First-principles data

We ran r²SCAN+SOC on the (100) face of BaRuIrAs2 [I-4m2, no. 119] (6.1 Å film) (remark: doubtful: it includes the strain energy of another functional's geometry) and found that its surface energy σ is 1.3 J/m2. We ran SCAN+rVV10 on the (010) face of ordered Hf0.2Zr0.4Ti0.4N [Immm, no. 71] (8.9 Å film) and found that its DOS within ~0.2 eV of EF is 0.487 states/eV per atom.